Calculated properties

Crystal; System; Functional; Remark; Result
fluorinated m-HfO2(-111) at a coverage of 18.3 F atoms nm⁻²; "O atom (bonded to C, and to Hf of the surface; accepting an H bond from O) of intact adsorbed hexafluoroacetylacetone (enol), coverage 0.76 per nm²"; HSE06 ΔSCF on r2SCAN+rVV10 geometries; "its lab check passed, but had no case like this; the surface is metastable, as it has a lower form; a bond of the surface opens"; "O 1s core-level binding energy (CLBE, from the surface's pre-adsorption vacuum level, aligned to one measured peak) 539.11 eV; ΔBE(O 1s) vs. the substrate peak 1.17 eV"
(101) surface of α-cristobalite SiO2 with a single-silanol density of 4.9 nm⁻²; "surface O atom (bonded to Si, and to Si of the adsorbate; 0.1 Å above the adsorbate-free surface's top heavy atom) beside the adsorbed product of the step O-SiH(NMe2)2* + H → O-Si(NMe2)2* + H2 (earlier: SiH(NMe2)3 binds at O-H and loses NMe2 as HNMe2), coverage 0.61 per nm²"; PBEsol ΔSCF on r2SCAN+rVV10 geometries; "its lab check passed, but had no case like this; the product may have lower forms"; "O 1s core-level binding energy (CLBE, from the surface's pre-adsorption vacuum level, aligned to one measured peak) 537.65 eV; ΔBE(O 1s) vs. the substrate peak -0.29 eV"
α-Al2O3 (0001) (hydroxylated, bridging OH: 15.3 nm⁻²); "O atom (in Cl2HHfO; bonded to H and Hf; accepting an H bond from O) of the adsorbed product of the step O-HfCl3* + H2O → O-HfCl2(OH)* + HCl (earlier: HfCl4 binds at O-H and loses Cl as HCl), coverage 0.73 per nm²"; r2SCAN ΔSCF on r2SCAN+rVV10 geometries; "its lab check passed, but had no case like this; the product may have lower forms"; "O 1s core-level binding energy (CLBE, from the surface's pre-adsorption vacuum level, aligned to one measured peak) 535.80 eV; ΔBE(O 1s) vs. the substrate peak 1.56 eV; O 1s initial-state shift vs. the substrate line 1.01 eV; ΔBE_final(O 1s) vs. substrate peak 0.55 eV"
(0001) surface of β-Si3N4 with NH2 and NH coverages of 6.0 and 6.0 nm⁻²; "O atom (in C3H9AlNO; bonded to C and Al; accepting 2 H bonds from N) of the adsorbed product of the step N-AlMe(OiPr)* + NH3 → N-Al(NH2)(OiPr)* + CH4 (earlier: AlMe2(OiPr) monomer binds at N-H and loses Me as CH4), coverage 0.67 per nm²"; r2SCAN ΔSCF on r2SCAN+rVV10 geometries; "its lab check passed, but had no case like this; the product may have lower forms"; O 1s core-level binding energy (CLBE, from the surface's pre-adsorption vacuum level, aligned to one measured peak) 534.85 eV
amorphous InGaZnO4 with 6.9 OH per nm²; "O atom (in ClMoO2; bonded to Mo; accepting an H bond from O; one of 2 alike) of the adsorbed product of the step O-H* + MoO2Cl2 → O-MoO2Cl* + HCl, coverage 0.86 per nm²"; r2SCAN ΔSCF on r2SCAN+rVV10 geometries; "its lab check passed, but had no case like this; one small patch, and a learned potential made the glass; the surface is metastable, as it has a lower form; the product may have lower forms; less sure, as electrons probably drifted into a level that the hole pulls down"; "O 1s core-level binding energy (CLBE, from the surface's pre-adsorption vacuum level, aligned to one measured peak) 535.91 eV; ΔBE(O 1s) vs. the substrate peak 1.36 eV; ΔBE_final(O 1s) vs. substrate peak 0.09 eV"
bare monoclinic ZrO2(-111); "surface O atom (bonded to 2 Zr, and to Si of the adsorbate; 0.1 Å above the adsorbate-free surface's top heavy atom) beside reacted trisilylamine (split into SiH3 (on O) and H6NSi2 (on Zr)), coverage 0.75 per nm²"; HSE06 ΔSCF on r2SCAN+rVV10 geometries; "its lab check passed, but had no case like this; other products may be lower"; "O 1s core-level binding energy (CLBE, from the surface's pre-adsorption vacuum level, aligned to one measured peak) 536.29 eV; ΔBE(O 1s) vs. the substrate peak 1.11 eV"
0.5 ML O(3-fold hollow)/Mo(110)-(2×1); "O atom (in C5HF6O2; bonded to C, and to 3 Mo of the surface; one of 2 alike) of reacted hexafluoroacetylacetone (enol) (split into C5HF6O2 (on Mo) and H (on O)), coverage 0.89 per nm²"; PBEsol ΔSCF on r2SCAN+rVV10 geometries; "its lab check passed, but had no case like this; other products may be lower"; Fermi-referenced O 1s XPS binding energy calibrated to a single measured peak 532.30 eV
gaseous thionyl chloride (SOCl2); O atom (bonded to S), isolated molecule; RPBE ΔSCF on r2SCAN+rVV10 geometries; -; "oxygen 1s ionisation energy referred to the vacuum level and calibrated against one measured line 539.01 eV; O 1s BE shift from O with 2 bonded H neighbors in H2O vapor -0.89 eV"
hydroxylated wz-ZnO(0001) (5.6 μ-OH nm⁻²); "surface O atom (bonded to 2 H and Zn; donating 2 H bonds to O; 0.6 Å above the adsorbate-free surface's top heavy atom) beside reacted SiMe3Cl (split into C3H9Si (on O) and Cl (on Zn)), coverage 0.92 per nm²"; r2SCAN ΔSCF on r2SCAN+rVV10 geometries; "its lab check passed, but had no case like this; the slab has an unscreened polarization field; the slab's own field lowers the top's lines by roughly 0.2 eV against the substrate's; other products may be lower"; "O 1s core-level binding energy (CLBE, from the surface's pre-adsorption vacuum level, aligned to one measured peak) 535.55 eV; ΔBE(O 1s) vs. the substrate peak 2.27 eV; O 1s initial-state shift vs. the substrate line 0.58 eV"